Calculated properties

amorphous SiO2 with 4.1 OH per 100 Å² of surface, reaction O-H* + Mo(C6H6)2 → O-Mo(C6H6)(C6H6·H)* at a full inhibitor layer of (dimethylamino)trimethylsilane (bound by SiMe3(NMe2) + H* → SiC3H9* + C2H7N; 2.8 per nm²), 1.45 nm² supercell, gas pressure 10 Pa; transition-state theory on HSE06-D3(BJ)//r2SCAN+rVV10 (remark: not checked against measurements; a spectator ligand has slipped on or left its metal; a structure isn't fully relaxed; one patch of a glass that a learned potential made; the slab has a lower form; with estimated vibrations); log10 of the gross forward rate per site in s⁻¹ at 250 °C, not corrected for the reverse reaction: -29.2